Ba4CaCu2O6(CO3) [Amm2]
functional: r2SCAN+U+rVV10
formation energy per atom: -2.4 eV per atom

Sr6ZrO8 [Fm-3m]
functional: r2SCAN meta-GGA
bulk modulus K: 93 GPa

BeZnSi2P4 [I-42m], (110) surface
functional: r2SCAN meta-GGA
remark: may be polar
surface energy: 1.2 J/m²

ZnGeAsP [I212121]
functional: Boltzmann equation in r2SCAN
coherence fraction κC/(κP + κC) at room temperature from r2SCAN BTE calculations: 0.43 %
lattice thermal conductivity anisotropy ratio κ_max/κ_min at room temperature (BTE, r2SCAN): 1.05
worst-direction phonon thermal conductivity kph at room temperature (Boltzmann transport, r2SCAN): 22.04 W/mK
mean relative spectral width of the phonon modes at room temperature from Boltzmann transport theory at the r²SCAN level: 0.74 %
κl,avg (300 K, phonon BTE, r2SCAN): 22.50 W/mK

LuAl3C3 [P63/mmc]
functional: HSE06 hybrid DFT
V/N: 12 Å^3/atom

EuCd2I6 [P-31m]
functional: r2SCAN+rVV10
theoretical density: 5.39 g/cm3
energy above the convex hull of competing phases: 23 meV/atom
E_coh: 2.58 eV per atom

Mg2MnF6 [P-31m]
functional: derived from displacements and Berry phases for the dielectric response (r2SCAN+U)
lowest polar phonon frequency: 144 cm^-1

Mg3Ir2In2 [R-3m], (01-15) surface
functional: r2SCAN meta-GGA
surface energy: 1.1 J/m²

BaCaAg3 [Cmcm]
functional: r2SCAN meta-GGA
formation energy per atom: -0.3 eV per atom

YMgCu4 [F-43m]
functional: r2SCAN meta-GGA
theoretical density: 6.62 g/cm3
energy above the convex hull of competing phases: -33 meV/atom
E_coh: 3.79 eV per atom
total density of states (TDOS) at EF: 0.39 per eV per atom

Sn4As3 [R-3m], (10-14) face
functional: r2SCAN+rVV10
WF: 4.3 eV

aluminium antimonide [P63/mmc], (10-11) face
functional: r2SCAN+rVV10
surface energy: 0.6 J/m²

Sc2O [I41/amd]
functional: DFT (PBEsol)
formation energy per atom: -2.1 eV per atom

TiGeO3 [R-3]
functional: derived from AMSET without the carriers' screening of phonons (r2SCAN's bands fitted to HSE06's, with spin-orbit coupling), and from the phonons' Boltzmann equation (r2SCAN+U+rVV10)
p-type zT_max at 600 K with κ_lat extrapolated from 300 K: 0.0245

CaZn2F6 [P-31m]
functional: r2SCAN meta-GGA
lattice thermal conductivity along the a axis at room temperature from the Boltzmann transport equation with r2SCAN: 5.65 W/mK
κL along b at room temperature (r2SCAN, phonon BTE): 5.65 W/mK
c-axis phonon thermal conductivity κph at room temperature (Boltzmann transport equation, r²SCAN meta-GGA): 4.16 W/mK
cutoff MFP giving half of the total lattice thermal conductivity at room temperature by the BTE with the r2SCAN meta-GGA: 19.5 nm
direction-averaged phonon thermal conductivity of the isotopically pure crystal at room temperature from the Boltzmann transport equation with r2SCAN: 5.19 W/mK
four-phonon scattering rate of heat-carrying phonons normalized to their total rate at room temperature (Boltzmann equation, r2SCAN functional): 8.6 %

ordered CdTe0.75S0.25 [P-4m2], (110) face
functional: r2SCAN+rVV10
surface energy: 0.5 J/m²

Gd3Si2O8Br [Ima2]
functional: r2SCAN meta-GGA
highest magnetic moment on any atom: 6.88 Bohr magnetons
net magnetization: 0.00 T
magnetic energy difference ΔE = E_other − EFM (lowest-energy other order): -2 meV per magnetic atom

warwickite-type MgScO(BO3)
functional: r2SCAN meta-GGA
G-modulus: 72 GPa
modulus of elasticity in tension: 185 GPa

zinc-blende AlAs [F-43m]
functional: r2SCAN meta-GGA
net spin moment: 0.0 Bohr magnetons per atom

Sr2Mn2O5 [Pbam], (001) face
functional: r2SCAN meta-GGA
surface energy: 1.2 J/m²

NiTi2O5 [Cmcm]
functional: r2SCAN with the gap of HSE06, with independent particles
film k at 248 nm: 0.63
real part of the film's complex refractive index at 248 nm: 2.72

dysprosium [P63/mmc]
functional: r2SCAN, with independent particles
film k at 365 nm: 2.83
real part of the film's complex refractive index at 365 nm: 1.74

Sc5Pt2Sb [I4/mcm]
functional: r2SCAN meta-GGA
formation energy per atom: -1.0 eV per atom

HgIn6Te4 [P-1], (11-2) surface
functional: r2SCAN+rVV10
surface energy: 0.4 J/m²